L12 Co₃Ta [Pm3̄m] by WC -> electronic density of states near the Fermi level (within about 0.4 eV) 1.078 states/eV per atom
Pd₂Ta [Immm], Ga_Pd defect, 1 of 18 replaced by DFT (r2SCAN) -> electronic density of states near the Fermi level (within about 0.4 eV) 0.524 states/eV per atom
MgCu2 [P63/mmc], neutral Cu vacancy (site 1 of 2), 36-atom cell by rev-vdW-DF2 -> electronic density of states near the Fermi level (within about 0.4 eV) 0.369 states/eV per atom
TiS [P63/mmc], C substituting for S, 1 in 18 by DFT (LDA) -> electronic density of states near the Fermi level (within about 0.4 eV) 0.665 states/eV per atom
AuRh₂Y₅ [Fmmm], neutral V_Rh defect, 32 atoms/cell by hybrid DFT (HSE06) -> electronic density of states near the Fermi level (within about 0.4 eV) 0.727 states/eV per atom
B₆Nb₂Sc [P3̄1m], neutral V_Sc defect, 54 atoms/cell by DFT (r2SCAN) -> electronic density of states near the Fermi level (within about 0.4 eV) 0.185 states/eV per atom
IrNbO₉W [P3] by DFT (LDA) -> electronic density of states near the Fermi level (within about 0.4 eV) 0.378 states/eV per atom
CuNiPd₄Sn₂ [Pmmm], neutral V_Sn defect, 32 atoms/cell by DFT (r2SCAN) (remark: doubtful: the average over energy may be far from the value at the Fermi level itself, and can even change the other way) -> electronic density of states near the Fermi level (within about 0.4 eV) 0.409 states/eV per atom
AgSn2Bi [P21/m] by hybrid DFT (HSE06) -> electronic density of states near the Fermi level (within about 0.4 eV) 0.399 states/eV per atom
FePd5Sb [P4/mmm], neutral Sb vacancy, 28-atom cell by DFT-PBEsol -> electronic density of states near the Fermi level (within about 0.4 eV) 0.677 states/eV per atom, M_tot per cell 0.000 μ_B, highest spin moment of any atom 3.419 μ_B
BaCuPt [P6̄m2], neutral Pt_Cu defect, 24 atoms/cell by DFT (r2SCAN) -> electronic density of states near the Fermi level (within about 0.4 eV) 0.401 states/eV per atom
Ru₁₇Zr [C2/m], dopants close together by DFT (r2SCAN) -> electronic density of states near the Fermi level (within about 0.4 eV) 0.848 states/eV per atom